Compound & Case & Theory & Remark & Result \\
\hline
Ru(0001) with 1 ML of H in fcc sites & C atom (in C4H9O; bonded to 2 H and 2 C; one of 2 alike) of reacted butanal (turned into C4H9O (with H from the slab, on Ru)), areal coverage of 0.99 per square nanometer & r²SCAN ΔSCF on r²SCAN+rVV10 geometries & its lab check passed, but had no case like this; other products may be lower; the hole is probably overscreened in this small cell & C 1s BE (vs. E$_F$, one-point calibration to experiment) 284.63 eV \\
am-SiO$_2$ with a surface OH concentration of 4.1 per nm² & C atom (in a molecule with no bond to the surface; bonded to 3 H and N; one of 4 alike) of intact adsorbed Zr(NEtMe)4, areal coverage of 0.69 per square nanometer & HSE06 ΔSCF on r²SCAN+rVV10 geometries & its lab check passed, but had no case like this; one small patch, and a learned potential made the glass; the surface is metastable, as it has a lower form; at best metastable, as a reacted form is lower & C 1s core-level binding energy (CLBE, from the surface's pre-adsorption vacuum level, aligned to one measured peak) 291.06 eV \\
Ir(111) surface with a 1/4 ML (2×2) oxygen overlayer in fcc hollow sites & C atom (in C6H15O3Si; bonded to 3 H and C; 2.7 Å above the adsorbate-free surface's top heavy atom) of reacted Si(OEt)4 (split into C6H15O3Si (on Ir and O) and C2H5O (on Ir)), areal coverage of 0.98 per square nanometer & PBEsol ΔSCF on r²SCAN+rVV10 geometries & its lab check passed, but had no case like this; other products may be lower & C 1s BE (vs. E$_F$, one-point calibration to experiment) 284.17 eV \\
Mo(110), with half a layer of O in threefold hollows (2×1) & C atom (bonded to 3 H and N; C-N 1.45 Å) of intact adsorbed HfCp(NMe2)3, coverage 0.89 per nm² & PBEsol ΔSCF on r²SCAN+rVV10 geometries & its lab check passed, but had no case like this; at best metastable, as a reacted form is lower; the hole is probably overscreened in this small cell & C 1s BE (vs. E$_F$, one-point calibration to experiment) 285.10 eV \\
am-Al$_2$O$_3$ with a surface OH concentration of 7.2 per nm² & C atom (in C2F3O2; bonded to 2 O and C) of reacted CF3COOH (split into C2F3O2 (on Al) and H (on O)), areal coverage of 0.90 per square nanometer & r²SCAN ΔSCF on r²SCAN+rVV10 geometries & its lab check passed, but had no case like this; one small patch, and a learned potential made the glass; the surface is metastable, as it has a lower form; other products may be lower; less sure, as electrons probably drifted into a level that the hole pulls down & C 1s core-level binding energy (CLBE, from the surface's pre-adsorption vacuum level, aligned to one measured peak) 294.60 eV \\
gaseous bis(acetylacetonato)tin (Sn(acac)2) & C atom (bonded to 3 H and C; one of 4 alike), isolated gas-phase molecule & r²SCAN ΔSCF on r²SCAN+rVV10 geometries & - & C 1s ionization potential (IP, relative to vacuum, aligned to one experimental line) 290.55 eV; C 1s CLS relative to C coordinated to 4 H in an isolated CH$_4$ molecule -0.29 eV; C 1s initial-state shift vs. C bound to 4 H in CH$_4$(g) 0.56 eV; final-state effect on the C 1s core-electron binding energy shift from C bonded to 4 H in gaseous CH$_4$ -0.85 eV \\
clean NiSi(010) surface (indexed in Pnma with b as the shortest axis) & C atom (bonded to 2 H, N and C) of intact adsorbed HNEtMe, areal coverage of 0.89 per square nanometer & r²SCAN ΔSCF on r²SCAN+rVV10 geometries & its lab check passed, but had no case like this; the thin slab distorts; the surface is metastable, as it has a lower form & C 1s BE (vs. E$_F$, one-point calibration to experiment) 286.36 eV \\
hydroxylated monoclinic HfO2(-111), with 2.3 terminal OH and 2.3 bridging OH per nm² & C atom (bonded to H, C and N; 2.6 Å above the adsorbate-free surface's top heavy atom) of intact adsorbed imidazole, coverage 0.76 per nm² & HSE06 ΔSCF on r²SCAN+rVV10 geometries & its lab check passed, but had no case like this & C 1s core-level binding energy (CLBE, from the surface's pre-adsorption vacuum level, aligned to one measured peak) 291.73 eV \\
clean (110) surface of tungsten & C atom (in C4F3; bonded to F and C, and to 2 W of the surface) of reacted hexafluorobutadiene (split into 3 × F (on W) and C4F3 (on W)), areal coverage of 0.88 per square nanometer & PBEsol ΔSCF on r²SCAN+rVV10 geometries & its lab check passed, but had no case like this; other products may be lower & C 1s BE (vs. E$_F$, one-point calibration to experiment) 285.45 eV \\
H–Si(100)(2×1) with one Si–H bond per dimer atom & C atom (in C4F5; bonded to 2 F and C; 2.6 Å above the adsorbate-free surface's top heavy atom) of reacted hexafluorobutadiene (split into C4F5 (on Si) and F (on Si)), areal coverage of 0.85 per square nanometer & r²SCAN ΔSCF on r²SCAN+rVV10 geometries & its lab check passed, but had no case like this; other products may be lower; less sure, as electrons probably drifted into a level that the hole pulls down & C 1s core-level binding energy (CLBE, from the surface's pre-adsorption vacuum level, aligned to one measured peak) 293.72 eV \\
bare Rh(111) & C atom (bonded to 3 C and Ru; C-C 1.43 to 1.49 Å, C-Ru 2.21 Å) of intact adsorbed Ru(EtCp)2, coverage 1.01 per nm² & RPBE ΔSCF on r²SCAN+rVV10 geometries & its lab check passed, but had no case like this; partly dissociated, with a bond stretched by over 18% & C 1s BE (vs. E$_F$, one-point calibration to experiment) 284.66 eV \\
am-InGaZnO$_4$ with a surface OH concentration of 6.9 per nm² & C atom (in C6H15O3Si; bonded to 2 H, O and C; C-O 1.44 Å, C-C 1.52 Å) of the adsorbed product of the step O-H* + Si(OEt)4 → O-Si(OEt)3* + EtOH, areal coverage of 0.86 per square nanometer & PBEsol ΔSCF on r²SCAN+rVV10 geometries & its lab check passed, but had no case like this; one small patch, and a learned potential made the glass; the surface is metastable, as it has a lower form; the product may have lower forms & C 1s core-level binding energy (CLBE, from the surface's pre-adsorption vacuum level, aligned to one measured peak) 290.99 eV \\